Simulation summary

Calculations on Ba4Sr8MgIn3 in I4mm with r2SCAN+SOC (remark: doubtful: it includes the strain energy of another functional's geometry) yield an energy relative to the composition-weighted average of BaSr2Mg and BaSr2In in their P4mm forms of -4.798 meV per atom.